Calculated properties

The (001) surface of W4AlSe8 (space group F-43m) (10.1 Å film) was studied in r²SCAN, where its density of states within about 0.2 eV of the Fermi level equals 0.357 states/eV per atom.

Within r²SCAN+D3(BJ), neutral oxygen in an interstitial position in LaGeI (space group P-3m1) (supercell size: 24 atoms) is found to have a density of states within about 0.4 eV of the Fermi level of 0.233 states/eV per atom.

Within r²SCAN, PtSr2NSb (space group P4/mmm) is found to have a density of states within about 0.4 eV of the Fermi level of 0.263 states/eV per atom.

Within WC, a (100)-oriented surface of paramontroseite vanadium dioxide (d_slab = 9.3 Å) (remark: doubtful: it includes the strain energy of another functional's geometry) is found to have a surface energy of 0.6 J/m2.